MACE-MPA-0 (machine-learned potential) gives substitutional Mg on the Ni site in orthorhombic nickel monosilicide (NiSi) (space group No. 59) (1 in 16) (remark: doubtful: it relaxed to a cell whose proportions differ from the given one's by over 8%) a substitution energy of 2.1 eV.

OFR2 predicts that substitutional Li on the Pd site in cubic PdRh7 (space group No. 225) (1 in 4) (remark: doubtful: it includes the strain energy of another functional's geometry) has a substitution energy of -0.5 eV.

DFT (r2SCAN) predicts that substitutional Ge on the Si site (3-fold site) in monoclinic Cu4Sc3Si4 (space group No. 12) (1 in 12) has a substitution energy of 0.0 eV.

hybrid DFT (HSE06) gives substitutional Te on the As site (site 2 of 2) in tetragonal In4As3Sb (space group No. 115) (1 in 12) (remark: doubtful: it includes the strain energy of another functional's geometry) a substitution energy of 0.5 eV.

BLYP gives substitutional Mn on the Ti site in cubic titanium trifluoride (1 in 8) (remark: doubtful: it includes the strain energy of another functional's geometry) a substitution energy of 2.4 eV.

DFT (r2SCAN) gives substitutional Ni on the Mn site in tetragonal AgAu4Mn (space group No. 123) (1 in 4) (remark: not the ground state) a substitution energy of 1.2 eV.

SevenNet-0 (machine-learned potential) predicts that Ta substituting for Zr in Zr2Ti3Ir (space group R-3m) (1 in 8) has a substitution energy of 0.4 eV.

DFT-PBEsol predicts that As substituting for Bi (site 2 of 3) in BaSrMg2Bi4 (space group I4mm) (1 in 20) has a substitution energy of -0.4 eV.

MACE-MPA-0+D3(BJ) (machine-learned potential) predicts that substitutional Si on the P site (site 3 of 4) in rhombohedral Ga3In5P4As4 (space group No. 160) (1 in 12) has a substitution energy of 1.3 eV.

TM gives Au substituting for Ir in V2Ru3Ir3 (space group P-6m2) (1 in 9) (remark: doubtful: it includes the strain energy of another functional's geometry) a substitution energy of 1.2 eV.

hybrid DFT (HSE06) predicts that substitutional P on the C site (next to 1 Cr and 5 Ti) in tetragonal Ti3CrC2N2 (space group No. 99) (1 in 8) has a substitution energy of 2.0 eV.

DFT-PBEsol gives Bi substituting for Co in Heusler Co2MnGa (space group Fm-3m) (1 in 16) a substitution energy of 4.0 eV.

DFT (LDA) gives substitutional In on the Ge site (site 5 of 8) in monoclinic Sn3Ge8Si3 (space group No. 8) (1 in 16) (remark: doubtful: it includes the strain energy of another functional's geometry) a substitution energy of 0.4 eV.

MS-PBEl predicts that substitutional Zn on the Pt site in alpha-diplatinum silicide (1 in 16) (remark: doubtful: it includes the strain energy of another functional's geometry) has a substitution energy of 1.7 eV.

DFT (LDA) predicts that substitutional C on the N site in orthorhombic AlZnNO (space group No. 29) (1 in 8) (remark: doubtful: it includes the strain energy of another functional's geometry) has a substitution energy of 5.4 eV.

SCAN+rVV10 predicts that substitutional Cd on the Ga site (site 1 of 2) in rhombohedral AlGa2In3N6 (space group No. 146) (1 in 4) (remark: doubtful: it includes the strain energy of another functional's geometry) has a substitution energy of 2.9 eV.

hybrid DFT (HSE06) predicts that substitutional I on the Se site (site 3 of 5) in monoclinic Ge8SSe7 (space group No. 6) (1 in 14) (remark: doubtful: it includes the strain energy of another functional's geometry) has a substitution energy of 1.4 eV.

hybrid DFT (HSE06) predicts that substitutional Te on the P site (9-fold site) in hexagonal Ni12Ca2P7 (space group No. 174) (1 in 14) has a substitution energy of 1.4 eV.

MS1 gives substitutional Sb on the Cd site in B1 cadmium selenide (1 in 16) (remark: doubtful: it includes the strain energy of another functional's geometry) a substitution energy of 0.3 eV.

DFT (LDA) predicts that substitutional P on the Sb site (site 2 of 3) in monoclinic Ga3InAsSb3 (space group No. 6) (1 in 12) (remark: doubtful: it includes the strain energy of another functional's geometry) has a substitution energy of -0.6 eV.

vdW-DF3-opt1 gives substitutional Ba on the Sc site in AlB2-type scandium diboride (1 in 8) (remark: doubtful: it includes the strain energy of another functional's geometry) a substitution energy of 7.1 eV.

N12 gives substitutional Fe on the Ir site in trigonal Zn3AuRhIrZr3 (space group No. 143) (1 in 6) (remark: doubtful: it includes the strain energy of another functional's geometry) a substitution energy of 1.4 eV.

DFT-PBEsol gives substitutional Pt on the Ag site (6-fold site) in cubic Ag5Y (space group No. 216) (1 in 20) a substitution energy of -0.9 eV.

TM gives substitutional Ir on the Zr site in tetragonal dizirconium silicide (Zr2Si) (space group No. 140) (1 in 16) (remark: doubtful: it includes the strain energy of another functional's geometry) a substitution energy of 0.8 eV.

hybrid DFT (HSE06) gives Sc substituting for Zr (site 2 of 2) in Hf4Zr3N8 (space group C2/m) (1 in 6) (remark: doubtful) a substitution energy of -0.4 eV.

rev-vdW-DF2 gives substitutional Pb on the Sn site (site 3 of 5) in tetragonal Sn7GeO8 (space group No. 99) (1 in 14) a substitution energy of 0.4 eV.

r2SCAN+rVV10 gives substitutional Ga on the In site (site 2 of 2) in monoclinic Al5In2As5Sb2 (space group No. 8) (1 in 6) a substitution energy of -0.1 eV.

DFT (r2SCAN) gives substitutional Ga on the Si site in tetragonal W2Si (space group No. 140) (1 in 8) a substitution energy of 1.2 eV.

r2SCAN+SOC gives substitutional Sr on the Ba site in orthorhombic La2MgBaO5 (space group No. 71) (1 in 5) a substitution energy of 0.3 eV.

r2SCAN+rVV10 gives Si substituting for In in In2Ga2P3As (space group Amm2) (1 in 8) a substitution energy of 1.3 eV.

DFT (r2SCAN) predicts that substitutional Ge on the Sb site in monoclinic Tl2LiSbCl6 (space group No. 12) (1 in 4) has a substitution energy of 0.8 eV.

r2SCAN+SOC predicts that substitutional Zn on the Ga site (site 2 of 3) in triclinic Ga6InP7 (space group No. 1) (1 in 12) (remark: doubtful) has a substitution energy of 1.0 eV.